the product complex of the gas-phase oxygen transfer Mo(CH2CHCHCH2)2 + N2O → MoO(CH2CHCHCH2)2 + N2 (triplet) was studied in PW6B95-D3(BJ)//ωB97X-D3(BJ) (remark: not checked against measurements), where its enthalpy at 298 K relative to the separated reactants equals -274.7 kJ/mol. Within r²SCAN-D4//ωB97X-D3(BJ), the reactant complex of the gas-phase oxidative addition Rh(C2H4)(acac) + PH3 → RhH(C2H4)(acac)(PH2) (singlet; acac: acetylacetonate) (remark: not checked against measurements) is found to have an enthalpy at 298 K relative to the separated reactants of -192.9 kJ/mol. the entrance-channel complex of the gas-phase abstraction reaction Sc(N(CH₃)₂)3 + O -> Sc(CH₃NCH₂)(N(CH₃)₂)2 + OH (triplet spin state) was studied in r²SCAN-D4//ωB97X-D3(BJ) (remark: not checked against measurements), where its enthalpy at 298 K relative to the separated reactants equals -281.6 kJ/mol. the reactant complex of the gas-phase ligand exchange RhHCl2 + AlH3 → RhH2Cl + AlH2Cl (triplet) was studied in PBE0-D3(BJ)//ωB97X-D3(BJ) (remark: not checked against measurements), where its enthalpy at 298 K relative to the separated reactants equals -105.4 kJ/mol. the prereaction complex for gas-phase formation of WO₂(CH₃O)₂ and HCl from WO₂(CH₃O)Cl and CH₃OH by protonolysis (calculated as a singlet) was studied in PW6B95-D3(BJ)//ωB97X-D3(BJ) (remark: not checked against measurements), where its enthalpy at 298 K relative to the separated reactants equals -49.6 kJ/mol. an intermediate of the gas-phase insertion MoI4 + SiF2 → Mo(SiF2I)I3 (triplet, with both the old and the new bonds, off the path) was studied in r²SCAN-D4//ωB97X-D3(BJ) (remark: not checked against measurements), where its enthalpy at 298 K relative to the separated reactants equals -82.6 kJ/mol. the product complex of the gas-phase protolysis RuCp2 + PH3 → Ru(PH2)Cp + CpH (calculated as a singlet) was studied in PW6B95-D3(BJ)//ωB97X-D3(BJ) (remark: not checked against measurements), where its enthalpy at 298 K relative to the separated reactants equals 82.7 kJ/mol. the product complex of the gas-phase protolysis Rh(CH2CHCHCH2)Cp + PH3 → Rh(CH2CHCHCH2)(PH2) + CpH (singlet) was studied in ωB97M-V//ωB97X-D3(BJ) (remark: not checked against measurements), where its enthalpy at 298 K relative to the separated reactants equals 35.5 kJ/mol. Within r²SCAN-D4//ωB97X-D3(BJ), the post-reaction complex of the abstraction Ta(CH₃O)₅ + O → Ta(CH₃O)₄(HCHO) + OH in the gas phase (triplet spin state) (remark: not checked against measurements) is found to have an enthalpy at 298 K relative to the separated reactants of -199.5 kJ/mol. Within ωB97M-V//ωB97X-D3(BJ), the reactant complex of the gas-phase abstraction Ru(CH3)Cp(CO)2 + O → Ru(CH2)Cp(CO)2 + OH (triplet spin state) (remark: not checked against measurements) is found to have an enthalpy at 298 K relative to the separated reactants of -16.7 kJ/mol. the product complex of the gas-phase ligand exchange GaF3 + SiH2I2 → GaF2I + SiH2FI (singlet) was studied in PW6B95-D3(BJ)//ωB97X-D3(BJ) (remark: not checked against measurements), where its enthalpy at 298 K relative to the separated reactants equals -159.8 kJ/mol. Within PBE0-D3(BJ)//ωB97X-D3(BJ), the reactant-side complex along the gas-phase abstraction path from Nb(CH₃)₃Cl₂ + CH₃ to Nb(CH₂)(CH₃)₂Cl₂ + CH₄ (doublet spin state) (remark: not checked against measurements) is found to have an enthalpy at 298 K relative to the separated reactants of -3.7 kJ/mol.